Simulation summary

Within r2SCAN with HSE06 band edges, an iron-on-hafnium substitution (Fe_Hf) in ordered Hf0.5Zr0.5O2 (space group Cmmm, #65) (at the allowed chemical potentials that minimize its formation energy) is found to have a formation energy with Fermi level in mid gap of 0.28 eV.
Within r2SCAN with HSE06 band edges, a fluorine-on-oxygen substitution (F_O) in B-niobium(V) oxide (at (0.11, 0.45, 0.97), Wyckoff 8f, defect E_form minimized over allowed chemical potentials) (remark: further charges may be stable) is found to have a formation energy with Fermi level in mid gap of -1.24 eV.
Within r2SCAN with HSE06 band edges, an aluminum-on-titanium substitution (Al_Ti) in triclinic magnesium titanium nitride Mg4TiN4 (space group P-1, #2) (at the allowed chemical potentials that minimize its formation energy) (remark: further charges may be stable) is found to have a formation energy with Fermi level in mid gap of 1.04 eV.
A zinc-on-gallium substitution (Zn_Ga) in α-gallium(III) oxide (at the allowed chemical potentials that minimize its formation energy) was studied in r2SCAN with HSE06 band edges, where its formation energy with Fermi level in mid gap equals 1.34 eV.
Within r2SCAN with HSE06 band edges, a tungsten-on-tantalum substitution (W_Ta) in hexagonal Sr3Ta6Si4O26 (space group P-62m, #189) (at the allowed chemical potentials that minimize its formation energy) (remark: further charges may be stable) is found to have a formation energy with Fermi level in mid gap of -0.94 eV.
Within r2SCAN with HSE06 band edges, a lanthanum-on-barium substitution (La_Ba) in orthorhombic BaAgP3O9 (space group P2_12_12_1, #19) (at the allowed chemical potentials that minimize its formation energy) (remark: further charges may be stable) is found to have a formation energy with Fermi level in mid gap of 1.88 eV.
Within r2SCAN+rVV10 with HSE06 band edges, a manganese-on-antimony substitution (Mn_Sb) in monoclinic antimony sulfide (Sb2S3) (space group C2/m, #12) (Wyckoff position 4i (0.25, 0, 0.68), at the chemical potential limit that most favours the defect) is found to have a formation energy with Fermi level in mid gap of 0.58 eV.
Within r2SCAN with HSE06 band edges, In on Al's site in Ag2InAlO4 (space group P-3m1) (in equilibrium with the phases into which the crystal would decompose) (remark: Its formation energy is below zero at every Fermi level, so either the crystal takes up this defect in bulk, or a competing phase that would limit it isn't listed) is found to have a formation energy with Fermi level in mid gap of -0.81 eV.